DFT results

Ba3ZrTi2O9 (space group P4mm) by RPBE => theoretical direct band gap 2.074 eV
BiScO3 (bismuth scandate) (space group P3m1) by AM05 => theoretical direct band gap 1.348 eV
Zr2GeSiO8 (space group P3), +1.5% uniaxial strain along [11-20], other dimensions held by HSE06@PBE => theoretical direct band gap 6.288 eV
monoclinic gallium(III) selenide, (100) biaxial strain, ε = -0.5% by HSE06@PBE => theoretical direct band gap 1.809 eV; vs observed: unstrained Ga2Se3 (β, Cc): band gap = 1.98 eV (300 K, electrical)
Cd2STe (space group P3m1) by HSE06 => theoretical direct band gap 0.931 eV
CuAu-I ordered In0.5Ga0.5As, (001) biaxial strain, ε = +0.8% by HSE06 => theoretical direct band gap 0.638 eV; vs observed: unstrained In0.5Ga0.5As (alloy, F-43m): band gap = 0.75 eV
InGaAlN3 (space group Cm) by PBEsol => theoretical direct band gap 1.251 eV
AsLiN4NaP (space group I-4), +1.5% strain applied along the [001] axis by GW (G0W0 from PBE) => theoretical direct band gap 6.195 eV
N11Na3V6 (space group P4bm), -3% strain applied along the [100] axis by PBEsol => theoretical direct band gap 1.244 eV
ordered Si0.5Ge0.5 (space group Pmma), (010) biaxial strain, ε = -2% by HSE06 (remark: doubtful: the step to a band edge, which was taken from another method's bands, may not hold here) => theoretical direct band gap 0.825 eV
BaMgTe2O7 (space group Ama2) by HSE06@PBE => theoretical direct band gap 3.826 eV
Ag3VO4 (space group P-1) by r2SCAN => theoretical direct band gap 1.452 eV